Formula	Space group	System	Functional	Remark	Result
alpha-Ga2O3	R-3c	Fe(i) center, charge state +2, 4 unpaired electrons	GGA-PBEsol	-	on-site spring constant k_min of iron in the most compliant direction 14.0 eV/Å²; intermediate principal on-site spring constant k_mid of iron 14.0 eV/Å²; on-site IFC of Fe (stiffest axis) 16.6 eV/Å²
Si	-	Fe(i) center, charge state +1, 3 unpaired electrons	r²SCAN	rough, as its electronic state depends on the k-points	on-site spring constant k_min of iron in the most compliant direction 4.2 eV/Å²; intermediate principal on-site spring constant k_mid of iron 4.2 eV/Å²; on-site IFC of Fe (stiffest axis) 7.8 eV/Å²
cubic BN	-	Fe(B) center, defect charge of +1	HSE	from a small supercell, whose images affect the defect strongly	isotropic on-site force constant of Fe 43.5 eV/Å²
MgO	-	Fe(Mg) center, charge state +1, 5 unpaired electrons	GGA-PBEsol	-	isotropic on-site force constant of Fe 13.4 eV/Å²
3C-SiC	-	Fe(C) center, q = +1, S = 1/2, Fe displaced into an interstitial-vacancy-like configuration	GGA-PBEsol	from a small supercell, whose images affect the defect strongly; rough, as it relaxed to another structure than r2SCAN's; that move may be an artifact of one k-point; sensitive to a small gap between the defect's levels	on-site spring constant k_min of iron in the most compliant direction 12.3 eV/Å²; intermediate principal on-site spring constant k_mid of iron 24.4 eV/Å²; on-site IFC of Fe (stiffest axis) 26.2 eV/Å²
AlAs	-	Fe(Al) center, charge state 0, 5 unpaired spins	HSE	one k-point may split these falsely by several percent	on-site spring constant k_min of iron in the most compliant direction 8.7 eV/Å²; intermediate principal on-site spring constant k_mid of iron 8.7 eV/Å²; on-site IFC of Fe (stiffest axis) 9.1 eV/Å²
AlN	-	Fe(Al) center, charge state 0, 5 unpaired spins	GGA-PBEsol	-	on-site spring constant k_min of iron in the most compliant direction 16.3 eV/Å²; intermediate principal on-site spring constant k_mid of iron 17.8 eV/Å²; on-site IFC of Fe (stiffest axis) 17.8 eV/Å²
alpha-Al2O3	R-3c	Fe(Al) center, charge state 0, 5 unpaired spins	HSE	-	on-site spring constant k_min of iron in the most compliant direction 18.7 eV/Å²; intermediate principal on-site spring constant k_mid of iron 23.3 eV/Å²; on-site IFC of Fe (stiffest axis) 23.3 eV/Å²
rhombohedral ZnInGaO4	R3m	Fe(Zn) center, modeled as ordered, net defect charge +1 e, N↑ − N↓ = 5	r²SCAN	-	on-site spring constant k_min of iron in the most compliant direction 17.1 eV/Å²; intermediate principal on-site spring constant k_mid of iron 19.0 eV/Å²; on-site IFC of Fe (stiffest axis) 19.0 eV/Å²
zinc-blende GeSi	-	Fe(i) center, ordered configuration, charge state 0, spin S = 2/2	HSE	from a small supercell, whose images affect the defect strongly	isotropic on-site force constant of Fe 4.8 eV/Å²
cubic BAs	F-43m	Fe(i) center, charge state 0, 2 unpaired spins	r²SCAN	-	isotropic on-site force constant of Fe 10.2 eV/Å²
GaAs	-	Fe(i) center, charge state 0, 2 unpaired spins	HSE	-	isotropic on-site force constant of Fe 3.3 eV/Å²
InAs	-	Fe(In) center, charge state 0, 5 unpaired spins	r²SCAN	the host's gap nearly or wholly closes in this functional	isotropic on-site force constant of Fe 7.7 eV/Å²
β-Si3N4	-	Fe(i) center, charge state +1, 3 unpaired electrons	HSE	-	on-site spring constant k_min of iron in the most compliant direction 3.7 eV/Å²; intermediate principal on-site spring constant k_mid of iron 4.6 eV/Å²; on-site IFC of Fe (stiffest axis) 4.6 eV/Å²